Calculated properties

[r²SCAN with semicore states] In2O3 (amorphous), O atom (bonded to 4 In at 2.12 to 2.28 Å), defect-free, melt-quenched sample 4 (remark: such values missed their lab check; a learned potential made the glass): ¹⁷O C_Q = -3.12 MHz
[LAK on r²SCAN geometries] amorphous mixed oxide of indium, gallium and zinc in the atomic proportions 2:2:1, O atom (bonded to 2 In and 1 Ga at 1.85 to 2.11 Å), defect-free, melt-quenched sample 4 (remark: such values missed their lab check; a learned potential made the glass): ¹⁷O C_Q = 4.22 MHz
[r2SCAN] amorphous phase of InGaZnO4 (3 K/ps quench), O atom (bonded to 3 Ga; 3.29 Å from the defect) at an O vacancy holding one H (charge -1; as H on metal; the missing O was bonded to 2 In and 1 Zn; nearest metals Zn at 1.4 Å, Ga at 1.5 Å, In at 2.4 Å, Zn at 2.9 Å and Zn at 3.5 Å) (remark: such values missed their lab check; a learned potential made the glass; metals trap two of the electrons, and in HSE06 such forms are almost never as stable as charge +1): ¹⁷O C_Q = 4.99 MHz, EFG tensor asymmetry = 0.37
[r2SCAN] non-crystalline Ga-Zn oxide of metal composition Ga:Zn = 1:1, O atom (bonded to 2 Ga and 1 Zn; 3.86 Å from the defect) at interstitial H (charge +1; as a hydroxyl; nearest metals Ga at 2.3 Å, Zn at 2.3 Å, Ga at 2.4 Å, Ga at 2.6 Å and Zn at 2.8 Å) (remark: such values missed their lab check; a learned potential made the glass): ¹⁷O C_Q = 6.31 MHz, EFG tensor asymmetry = 0.62
[LAK on r²SCAN geometries] amorphous In-Ga-Zn oxide (In:Ga:Zn = 10:1:1), O atom (bonded to 4 In at 2.08 to 2.26 Å), defect-free, quenched sample 2 (remark: such values missed their lab check; a learned potential made the glass): ¹⁷O C_Q = -2.80 MHz
[r2SCAN] amorphous mixed oxide of indium, gallium and zinc in the atomic proportions 1:4:1, O atom (bonded to 2 Ga and 1 Zn; 2.73 Å from the defect) at interstitial H (charge -1; as H on metal; nearest metals Ga at 1.5 Å, Zn at 1.7 Å, Ga at 2.9 Å, Ga at 3.3 Å and Ga at 3.4 Å) (remark: such values missed their lab check; a learned potential made the glass; usually not the lowest form at this charge): ¹⁷O C_Q = 4.91 MHz, EFG tensor asymmetry = 0.12
[r2SCAN] amorphous mixed oxide of indium, gallium and zinc in the atomic proportions 2:1:2, O atom (bonded to 1 In and 3 Zn at 1.97 to 2.15 Å), defect-free, melt-quenched sample 1 (remark: such values missed their lab check; a learned potential made the glass; the sign means little, as η is near 1): ¹⁷O C_Q = -2.20 MHz, EFG tensor asymmetry = 0.93
[r2SCAN] amorphous mixed oxide of indium, gallium and zinc in the atomic proportions 5:1:6, O atom (bonded to 2 In and 1 Zn; to 2 In and 2 Zn without the defect; 2.73 Å from the defect) at an O vacancy holding one H (charge -1; as H on metal; the missing O was bonded to 2 In and 2 Zn; nearest metals In at 1.6 Å, In at 1.9 Å, In at 2.5 Å, Zn at 2.5 Å and Zn at 2.8 Å) (remark: such values missed their lab check; a learned potential made the glass; it may ionize in a larger cell; metals trap two of the electrons, and in HSE06 such forms are almost never as stable as charge +1; includes a lasting rearrangement of the glass): ¹⁷O C_Q = 2.52 MHz, EFG tensor asymmetry = 0.40